Simulation summary

SnS-structured monolayer GeS, at -2% biaxial strain, uniform polarization reversal at fixed lattice, s is the path length over all atoms | r²SCAN+rVV10 (remark: not checked against measurements; the gap closes away from the polar form, so it's sensitive to the k-mesh) | energy at s = 0.19 Å relative to the initial state: 66.7 meV per 4-atom cell | energy at s = 0.4 Å relative to the initial state: 345.8 meV per 4-atom cell | energy at s = 0.64 Å relative to the initial state: 548.4 meV per 4-atom cell | energy at s = 0.98 Å relative to the initial state: 307.9 meV per 4-atom cell | energy at s = 1.35 Å relative to the initial state: 253.2 meV per 4-atom cell